DFT results

Calculations on RbZn4P3 (space group R-3m) with HSE06 yield a theoretical smallest direct gap of 1.387 eV.